## aqueous oxidation of the Si-Si bond of Si(SiH3)2(OH)-SiH3 (a cluster model of silicon) by H2O2 with H3O⁺, +3 explicit H2O, [preassociated etchant] = 1 M, one-step oxidation
r2SCAN-D4/SMD//B3LYP-D4 results
remark: this method missed its lab check
ΔG(separated reactants → reactant complex) at 25 °C: 12.5 kJ/mol
Gibbs energy of the transition state relative to the separated reactants (2 Si-O bonds form, Si-Si breaks, O-O breaks and 3 H transfers, 25 °C): 66.6 kJ/mol
Gibbs free energy change from the separated reactants to the product complex at 25 °C: -502.7 kJ/mol

## wet-etch step in which HF and H<sub>3</sub>O⁺ in water jointly break the Si-O bond of the SiO<sub>2</sub> cluster model SiF<sub>3</sub>-OSi(OH)<sub>2</sub>F, explicit solvation by 3 extra waters, 1 molar etchant in preassociated form, associative channel
PBE0-D3(BJ)/SMD//B3LYP-D4 results
remark: this method missed its lab check
ΔG(separated reactants → reactant complex) at 25 °C: 22.6 kJ/mol
relative Gibbs energy of TS1 (Si-F bond forming and H transfer, 25 °C, separated reactants taken as zero): 44.8 kJ/mol
Gibbs free energy at 25 °C of adduct intermediate Int1 referenced to the infinitely separated reactants: 20.8 kJ/mol
Gibbs free energy of TS2 (Si–O bond formation) relative to the separated reactants at 25 °C: 52.3 kJ/mol
relative Gibbs energy of the adduct INT2 (25 °C, separated reactants as zero): 45.6 kJ/mol
G(INT3, adduct) − G(separated reactants) at 25 °C: 39.2 kJ/mol

## the aqueous cleavage of the Ge-N bond of Ge(OH)3-NHGeH3 (a cluster model of germanium oxynitride) by HF, 3 further explicit waters, etchant at 1 mol/L, associative path
r2SCAN-D4/SMD//B3LYP-D4 results
remark: this method missed its lab check
ΔG(separated reactants → reactant complex) at 25 °C: -4.1 kJ/mol
ΔG<sub>TS1</sub> relative to the sum of the isolated reactants (Ge–F bond making, T = 25 °C): 6.3 kJ/mol
G<sub>rel</sub> of the intermediate (adduct, 25 °C, separated reactants as reference): -38.1 kJ/mol
G<sub>rel</sub>(TS2) at 25 °C (Ge–N bond rupture, isolated reactants = 0): 3.5 kJ/mol
Gibbs free energy change from the separated reactants to the product complex at 25 °C: -48.3 kJ/mol

## breaking of the Si-N bond in a cluster model of SiCN, Si(CH<sub>2</sub>SiH<sub>3</sub>)(OH)<sub>2</sub>-NHSiH<sub>3</sub>, on reaction with HF<sub>2</sub>⁻ in the aqueous phase, 3 additional explicit H₂O, etchant at 1 mol L⁻¹, associative reaction path
ωB97M-V/C-PCM//B3LYP-D4 results
remark: this method missed its lab check
ΔG(separated reactants → reactant complex) at 25 °C: 16.5 kJ/mol
ΔG<sub>TS1</sub> relative to the sum of the isolated reactants (Si–F bond making, T = 25 °C): 77.2 kJ/mol
G<sub>rel</sub> of the intermediate (adduct, 25 °C, separated reactants as reference): 18.9 kJ/mol
Gibbs free energy change from the separated reactants to the product complex at 25 °C: -19.3 kJ/mol

## the aqueous oxidation of the Ge-Si bond of GeH2-Si on an edge of a ten-atom cage cut from silicon and capped with H, as on a (100) face, with Si elsewhere (a cluster model of SiGe) by HO2⁻, 3 further explicit waters, etchant at 1 mol/L, multistep oxidation
ωB97M-V/C-PCM//B3LYP-D4 results
remark: this method missed its lab check
ΔG(separated reactants → reactant complex) at 25 °C: 32.3 kJ/mol
ΔG<sub>TS1</sub> relative to the sum of the isolated reactants (Si–O bond making, T = 25 °C): 34.8 kJ/mol
G<sub>rel</sub> (intermediate, scissile bond intact, 25 °C, zero at separated reactants): 1.8 kJ/mol
Gibbs energy of the second transition state relative to the separated reactants (Ge-O forms, Ge-Si breaks and O-O breaks, 25 °C): 44.6 kJ/mol
Gibbs free energy change from the separated reactants to the product complex at 25 °C: -385.0 kJ/mol

## the aqueous cleavage of the Si-O bond of Si(OH)2F-OSiH3 (a cluster model of SiO2) by water, 3 further explicit waters, in pure water, associative path
r2SCAN-D4/SMD//B3LYP-D4 results
remark: this method missed its lab check
ΔG(separated reactants → reactant complex) at 25 °C: 2.4 kJ/mol
ΔG<sub>TS1</sub> relative to the sum of the isolated reactants (Si–O bond making, T = 25 °C): 33.0 kJ/mol
Gibbs free energy at 25 °C of adduct intermediate Int1 referenced to the infinitely separated reactants: 22.1 kJ/mol
relative Gibbs energy of the adduct INT2 (25 °C, separated reactants as zero): 34.3 kJ/mol
ΔG(TS3, H transfer) vs. separated reactants at 25 °C: 39.3 kJ/mol
G(INT3, adduct) − G(separated reactants) at 25 °C: 45.1 kJ/mol

## SiH<sub>2</sub>(GeH<sub>3</sub>)–GeH<sub>3</sub> + H2O (aqueous Si–Ge cleavage, SiGe cluster model), associative reaction in pure water with 3 more waters included explicitly
ωB97M-V/SMD//B3LYP-D4 results
remark: this method missed its lab check
ΔG(separated reactants → reactant complex) at 25 °C: 19.2 kJ/mol
Gibbs free energy at 25 °C of adduct intermediate Int1 referenced to the infinitely separated reactants: 114.3 kJ/mol
G<sub>rel</sub>(TS2) at 25 °C (Si–Ge bond rupture, isolated reactants = 0): 115.2 kJ/mol
Gibbs free energy change at 25 °C from the separated reactants to the second intermediate, with the bond broken and a new group bonded to the central atom: 98.8 kJ/mol
free energy of the third transition state (2 hydrogen transfers) relative to the isolated reactants at 25 °C: 100.8 kJ/mol
Gibbs free energy change from the separated reactants to the product complex at 25 °C: -35.6 kJ/mol

## HF<sub>2</sub>⁻-induced Ge–O bond breaking in the oxidized-SiGe model compound Ge(OH)<sub>3</sub>-OSi(OH)<sub>3</sub> in water, 3 additional explicit H₂O, etchant at 1 mol L⁻¹, associative reaction path
LC-ωPBE-D3(BJ)/SMD//B3LYP-D4 results
remark: this method missed its lab check
ΔG(separated reactants → reactant complex) at 25 °C: 2.0 kJ/mol
ΔG<sub>TS1</sub> relative to the sum of the isolated reactants (Ge–F bond making, T = 25 °C): 21.5 kJ/mol
G<sub>rel</sub> of the intermediate (adduct, 25 °C, separated reactants as reference): 7.5 kJ/mol
G<sub>rel</sub> of transition state 2 (H transfer and Ge–O bond rupture, 25 °C, zero at the isolated reactants): 28.1 kJ/mol
Gibbs free energy change from the separated reactants to the product complex at 25 °C: -11.2 kJ/mol

## HO<sub>2</sub>⁻-mediated Si–H bond oxidation of the SiGe model cluster SiH(GeH<sub>3</sub>)<sub>2</sub>–H in aqueous solution, with 3 extra water molecules treated explicitly, 1 mol L⁻¹ etchant, oxidation via a multistep mechanism
r2SCAN-D4/SMD//B3LYP-D4 results
remark: this method missed its lab check
ΔG(separated reactants → reactant complex) at 25 °C: 21.7 kJ/mol
ΔG<sub>TS1</sub> relative to the sum of the isolated reactants (Si–O bond making, T = 25 °C): 30.3 kJ/mol
G<sub>rel</sub> of the intermediate (adduct, 25 °C, separated reactants as reference): 12.9 kJ/mol
Gibbs free energy change from the separate reactants to transition state 2 (O–H bond formation, Si–H and O–O bond rupture, H transfer) at 25 °C: 40.4 kJ/mol
Gibbs free energy change from the separated reactants to the product complex at 25 °C: -412.0 kJ/mol

## Si-O hydrolysis step in acidic wet etching of SiO<sub>2</sub> (modeled by the Si(OSiH<sub>3</sub>)<sub>3</sub>-OH cluster) with aqueous H<sub>3</sub>O⁺, 3 additional explicit H₂O, etchant at 1 mol L⁻¹, associative reaction path
r2SCAN-D4/SMD//B3LYP-D4 results
remark: this method missed its lab check; probably too high, as the hydronium must stay beside the bond
ΔG(separated reactants → reactant complex) at 25 °C: 31.8 kJ/mol
G<sub>rel</sub> of the intermediate (adduct, 25 °C, separated reactants as reference): 74.2 kJ/mol
G<sub>rel</sub>(TS2) at 25 °C (Si–O bond rupture, isolated reactants = 0): 79.7 kJ/mol
Gibbs free energy change from the separated reactants to the product complex at 25 °C: 33.7 kJ/mol

## aqueous cleavage of the Si-O bond of SiF3-OAs(OH)2 (a cluster model of arsenic-doped oxide) by water (helped by H3PO4), 3 additional explicit H₂O, etchant at 1 mol L⁻¹, associative reaction path
ωB97M-V/SMD//B3LYP-D4 results
remark: this method missed its lab check
ΔG(separated reactants → reactant complex) at 25 °C: 26.2 kJ/mol
ΔG<sub>TS1</sub> relative to the sum of the isolated reactants (Si–O bond making, T = 25 °C): 27.6 kJ/mol
Gibbs free energy at 25 °C of adduct intermediate Int1 referenced to the infinitely separated reactants: 17.8 kJ/mol
Gibbs free energy of the second transition state (H transfer) relative to the separated reactants at 25 °C: 40.0 kJ/mol
relative Gibbs energy of the adduct INT2 (25 °C, separated reactants as zero): 13.8 kJ/mol
ΔG(TS3, H transfer) vs. separated reactants at 25 °C: 34.8 kJ/mol

## Si–N bond cleavage in Si(NH<sub>2</sub>)<sub>3</sub>-NHBH<sub>2</sub> (a cluster model of SiBN) by H<sub>3</sub>PO<sub>4</sub> in aqueous solution, 3 additional explicit H₂O, etchant at 1 mol L⁻¹, associative reaction path
LC-ωPBE-D3(BJ)/SMD//B3LYP-D4 results
remark: this method missed its lab check
ΔG(separated reactants → reactant complex) at 25 °C: -14.9 kJ/mol
relative Gibbs energy of TS1 (Si-O bond forming and H transfer, 25 °C, separated reactants taken as zero): 16.6 kJ/mol
Gibbs free energy at 25 °C of adduct intermediate Int1 referenced to the infinitely separated reactants: -78.6 kJ/mol
Gibbs free energy of the second transition state (H transfer) relative to the separated reactants at 25 °C: 14.0 kJ/mol
relative Gibbs energy of the adduct INT2 (25 °C, separated reactants as zero): 12.6 kJ/mol
ΔG(TS3, Si–N cleavage) vs. separated reactants at 25 °C: 19.6 kJ/mol

## the aqueous cleavage of the Si-O bond of SiF3-OB(OH)3⁻ (a cluster model of borosilicate glass) by HF, 3 further explicit waters, etchant at 1 mol/L, associative path
r2SCAN-D4/SMD//B3LYP-D4 results
remark: this method missed its lab check
ΔG(separated reactants → reactant complex) at 25 °C: 0.2 kJ/mol
ΔG<sub>TS1</sub> relative to the sum of the isolated reactants (Si–F bond making, T = 25 °C): 9.9 kJ/mol
Gibbs free energy at 25 °C of adduct intermediate Int1 referenced to the infinitely separated reactants: -21.9 kJ/mol
Gibbs free energy of the second transition state (H transfer) relative to the separated reactants at 25 °C: -8.0 kJ/mol
relative Gibbs energy of the adduct INT2 (25 °C, separated reactants as zero): -8.5 kJ/mol
TS3 free energy referenced to the free reactants (Si-O bond making, 25 °C): 2.1 kJ/mol

## Si(NH<sub>2</sub>)F<sub>2</sub>-NH<sub>2</sub> + H2O reaction in aqueous solution (Si–N cleavage, silicon nitride cluster model), associative reaction in pure water with 3 more waters included explicitly
LC-ωPBE-D3(BJ)/SMD//B3LYP-D4 results
remark: this method missed its lab check
ΔG(separated reactants → reactant complex) at 25 °C: 22.9 kJ/mol
Gibbs free energy at 25 °C of adduct intermediate Int1 referenced to the infinitely separated reactants: 32.7 kJ/mol
relative Gibbs energy of the adduct INT2 (25 °C, separated reactants as zero): 38.8 kJ/mol
G(INT3, adduct) − G(separated reactants) at 25 °C: -33.5 kJ/mol
relative Gibbs energy of TS4 (Si-N bond breaking, 25 °C, separated reactants set to zero): -6.1 kJ/mol
Gibbs free energy change from the separated reactants to the product complex at 25 °C: -74.7 kJ/mol

## the aqueous cleavage of the Si-H bond of Si(SiH3)3-H (a cluster model of silicon) by two HF, 3 further explicit waters, etchant at 1 mol/L, its parts already together, direct path with no adduct
DLPNO-CCSD(T)/CBS//B3LYP-D4 plus ωB97M-V/SMD solvation results
remark: this method missed its lab check
ΔG(separated reactants → reactant complex) at 25 °C: 36.8 kJ/mol
Gibbs free energy of activation for Si–F bond formation, Si–H bond cleavage and 5 H transfers at 25 °C relative to the separated reactants: 118.0 kJ/mol
Gibbs free energy change from the separated reactants to the product complex at 25 °C: -14.5 kJ/mol

## the aqueous oxidation of the Si-Si bond of Si(SiH3)(OH)2-SiH3 (a cluster model of silicon) by H2O2 with F⁻, 3 further explicit waters, etchant at 1 mol/L, its parts already together, multistep oxidation
ωB97M-V/C-PCM//B3LYP-D4 results
remark: this method missed its lab check
ΔG(separated reactants → reactant complex) at 25 °C: 3.6 kJ/mol
G<sub>rel</sub> of the intermediate (adduct, 25 °C, separated reactants as reference): 47.7 kJ/mol
relative free energy ΔG of transition state 2 (2 H transfers accompanying Si–O formation and rupture of Si–Si and O–O) at 25 °C with the separated reactants taken as zero: 47.6 kJ/mol
Gibbs free energy change from the separated reactants to the product complex at 25 °C: -544.7 kJ/mol

## Si–O bond scission by the F⁻ ion in water for the SiH<sub>2</sub>(OSiH<sub>3</sub>)–OSiH<sub>3</sub> cluster model of hydrogen silsesquioxane (HSQ), 3 additional explicit H₂O, etchant at 1 mol L⁻¹, associative reaction path
r2SCAN-D4/SMD//B3LYP-D4 results
remark: this method missed its lab check
ΔG(separated reactants → reactant complex) at 25 °C: 42.3 kJ/mol
G<sub>rel</sub> of the intermediate (adduct, 25 °C, separated reactants as reference): 20.4 kJ/mol
Gibbs free energy change from the separated reactants to the product complex at 25 °C: 32.8 kJ/mol

## SiH<sub>2</sub>(GeH<sub>3</sub>)–GeH<sub>3</sub> + H2O (aqueous Si–Ge cleavage assisted by NH<sub>3</sub>, SiGe cluster model), reactants plus 3 explicit H2O, etchant conc. 1 M, direct non-adduct route
r2SCAN-D4/SMD//B3LYP-D4 results
remark: this method missed its lab check
ΔG(separated reactants → reactant complex) at 25 °C: 29.1 kJ/mol
Gibbs free energy of the first transition state (Si–O formation, Si–Ge cleavage and H transfer) relative to the separated reactants at 25 °C: 71.6 kJ/mol
free energy at 25 °C of the bond-cleaved intermediate with a new group on the centre, relative to the isolated reactants: 45.6 kJ/mol
Gibbs free energy of the second transition state (H transfer) relative to the separated reactants at 25 °C: 41.0 kJ/mol
Gibbs free energy change from the separated reactants to the product complex at 25 °C: -30.8 kJ/mol

## the aqueous cleavage of the Si-Si bond of SiH2(OH)-SiH2BH3⁻ (a cluster model of boron-doped silicon) by HF2⁻, 3 further explicit waters, etchant at 1 mol/L, associative path
DLPNO-CCSD(T)/CBS//B3LYP-D4 plus ωB97M-V/SMD solvation results
remark: this method missed its lab check; continuum solvation is poor at so high a charge
ΔG(separated reactants → reactant complex) at 25 °C: 22.6 kJ/mol
G<sub>rel</sub> of the intermediate (adduct, 25 °C, separated reactants as reference): 56.9 kJ/mol
Gibbs free energy of TS2 (Si–Si cleavage with 2 H transfers) relative to the separated reactants at 25 °C: 143.0 kJ/mol
Gibbs free energy change from the separated reactants to the product complex at 25 °C: -100.9 kJ/mol

## aqueous cleavage of the Sn-O bond of Sn(OH)3-OZn(OH)(H2O)2 (a cluster model of an oxide of In, Ga, Zn or Sn, such as IGZO or ITO) by HF with H3O⁺, with 3 extra waters treated explicitly, 1 mol L⁻¹ preassembled etchant, metal first coordinates the incoming group
r2SCAN-D4/SMD//B3LYP-D4 results
remark: this method missed its lab check; includes the metal's uptake of water; the metal may hold too few waters; forms with a further bridge, which can be much lower, were left out
ΔG(separated reactants → reactant complex) at 25 °C: -132.9 kJ/mol
ΔG<sub>TS1</sub> relative to the sum of the isolated reactants (Sn–F bond making, T = 25 °C): -118.2 kJ/mol
ΔG of the first intermediate (bond unbroken, new non-aqua ligand on the metal) vs. separated reactants at 25 °C: -178.3 kJ/mol
Gibbs free energy change from the isolated reactants to the second transition state (involving 2 H transfers) at 25 °C: -150.6 kJ/mol
Gibbs free energy of the second intermediate (bond intact, new non-water ligand on the metal) relative to the separated reactants at 25 °C: -146.4 kJ/mol
Gibbs free energy change from the separated reactants to the product complex at 25 °C: -154.4 kJ/mol

## the aqueous cleavage of the Ge-H bond of GeH2(GeH3)-H (a cluster model of germanium) by HF, 3 further explicit waters, etchant at 1 mol/L, direct path with no adduct
ωB97M-V/C-PCM//B3LYP-D4 results
remark: this method missed its lab check
ΔG(separated reactants → reactant complex) at 25 °C: 41.7 kJ/mol
Gibbs free energy of activation for Ge–F bond formation, Ge–H bond cleavage and 4 H transfers at 25 °C relative to the separated reactants: 154.5 kJ/mol
Gibbs free energy change from the separated reactants to the product complex at 25 °C: 27.8 kJ/mol

## the aqueous oxidation of the Si-H bond of Si(SiH3)3-H (a cluster model of silicon) by H2O2 with H3O⁺, 3 further explicit waters, etchant at 1 mol/L, its parts already together, one-step oxidation
PBE0-D3(BJ)/SMD//B3LYP-D4 results
remark: this method missed its lab check
ΔG(separated reactants → reactant complex) at 25 °C: 20.1 kJ/mol
ΔG‡ vs separated reactants (Si–O and H–O formation, Si–H and O–O cleavage, transfer of 2 H, 25 °C): 115.2 kJ/mol
Gibbs free energy change from the separated reactants to the product complex at 25 °C: -385.0 kJ/mol

## Si–Ge bond cleavage in SiH<sub>2</sub>(GeH<sub>3</sub>)-GeH<sub>3</sub> (a cluster model of SiGe) by NH<sub>3</sub> in aqueous solution, reactants plus 3 explicit H2O, etchant conc. 1 M, direct non-adduct route
LC-ωPBE-D3(BJ)/SMD//B3LYP-D4 results
remark: this method missed its lab check
ΔG(separated reactants → reactant complex) at 25 °C: 26.0 kJ/mol
free energy at 25 °C of the bond-cleaved intermediate with a new group on the centre, relative to the isolated reactants: 127.7 kJ/mol
Gibbs free energy of the second transition state (H transfer) relative to the separated reactants at 25 °C: 133.8 kJ/mol
Gibbs free energy change from the separated reactants to the product complex at 25 °C: -5.7 kJ/mol

## aqueous Si(CH<sub>2</sub>SiH<sub>3</sub>)(OH)<sub>2</sub>-CH<sub>2</sub>SiH<sub>3</sub> + HF reaction (Si-C cleavage, SiC or SiCO cluster model), dissociative route in 1 M etchant with 3 extra explicit solvent waters
ωB97M-V/C-PCM//B3LYP-D4 results
remark: this method missed its lab check
ΔG(separated reactants → reactant complex) at 25 °C: 20.5 kJ/mol
Gibbs energy of the first transition state relative to the separated reactants (Si-C breaks and H transfer, 25 °C): 154.8 kJ/mol
Gibbs energy of the first intermediate relative to the separated reactants (with the bond broken and nothing in its place, 25 °C): 115.3 kJ/mol
Gibbs free energy change from the isolated reactants to the second transition state (involving 2 H transfers) at 25 °C: 135.5 kJ/mol
ΔG(INT2) vs. separated reactants (bond broken, site left vacant, 25 °C): 129.0 kJ/mol
Gibbs free energy change from the separated reactants to the product complex at 25 °C: -86.7 kJ/mol